DFT results

compound; space group; system; theory; remark; result
NaBa₂Sr₂B₃N₆; Fmmm, No. 69; at the lattice parameters of NaSr₂Pb₂B₃N₆; DFT-r2SCAN; -; calculated Eg 2.6 eV
lithium hafnium chloride LiHf₂Cl₆; P-31m, No. 162; 0.5 GPa; PET-OMat-S (machine-learned potential); -; mean atomic volume 22 A^3/atom
intermetallic HfIrAu; Cmcm, No. 63; -; r²SCAN+rVV10; -; DOS near EF (about ±0.2 eV) 0.454 states/eV per atom
CoIr4Zn; P4/mmm; -; SCAN+rVV10; -; "DOS near EF (about ±0.2 eV) 0.868 states/eV per atom; spin polarization around the Fermi energy -0.45 %; highest spin magnetic moment among all atomic sites 1.803 μ_B"
LiAlS₂ (lithium aluminum disulfide); I-42d, No. 122; -; MS0; -; mean atomic volume 20 A^3/atom
ruthenium cobalt nickel silicide RuCo₂Ni₂Si₁₀; R3m, No. 160; -1.2% (0001) biaxial strain; DFT-r2SCAN; -; "DOS near EF (about ±0.4 eV) 0.240 states/eV per atom; energy difference ΔE with respect to the unstrained lattice 4.227 meV per atom; mean in-plane stress σ∥ (positive = tensile) -4.503 GPa"
platinum gold phosphide Pt₅AuP; P4/mmm, No. 123; -; DFT-r2SCAN; -; "crystal density 18.26 g/cm³; mean nearest-neighbor separation 2.520 angstrom; unit cell dimension a 3.908 angstrom; c-axis length 7.165 angstrom; mean distance between the gold site and the 12 closest atoms 2.859 angstrom"
intermetallic Hf₃FeIr₂; P4/mmm, No. 123; +2.4% biaxial strain parallel to (001), zero out-of-plane strain; DFT (LDA); doubtful; net magnetic moment μ 0.2 Bohr magnetons per atom